First-principles data

formula	symmetry	system	functional	result
MnSn₂Te₄	#12	120° spiral magnetic order	GGA-PBEsol	average distance from each atom to its closest neighbor 2.814 Å
Ni₂FeTi	#139	-	GGA-PBEsol	elastic stiffness c12 181.9 GPa; elastic stiffness c13 147.9 GPa; elastic stiffness c33 328.4 GPa; elastic stiffness c44 131.6 GPa; maximum local spin moment 2.032 μB; VRH Poisson's ratio 0.294
Mg2Hg3Se5	I-4m2	-	GGA-PBEsol	formation energy from the elements -0.59 eV/atom
PbBa₂Te₃	#164	(0001) biaxial strain, ε = +2%	TPSS	effective mass of electrons 0.27 mₑ
Rh3Pt2Ni	C2/m	-	r²SCAN	atomic volume 13.9 Å³ per atom
Ga₂Y₆N	#225	-	GGA-PBEsol	VRH Poisson's ratio 0.225; aggregate compressional wave velocity VP 4.831 km s⁻¹; S-wave velocity of the polycrystalline material 2.877 km s⁻¹; elastic Debye temperature θD 332.7 K
wurtzite AlN	#186	shear strain of +1.12% between the [112̄0] and [11̄00] directions	CHGNet 0.3.0 (machine-learned potential)	total energy per atom referenced to zero strain 0.306 meV atom⁻¹; shear stress σs 0.723 GPa
AsOF	#9	+3% (100) biaxial strain, out-of-plane dimension fixed	PBEsol+D3	effective mass of electrons 0.86 mₑ